First-principles data

Q: What does r2SCAN with HSE06 band edges give for the O_F defect in monoclinic KBOF2 (P21/c) (Wyckoff 4e, x = 0.42, y = 0.17, z = 0.68) (remark: further charges may be stable)?
A: The emission width at 300 K (electron capture at charge 0) is 0.97 eV.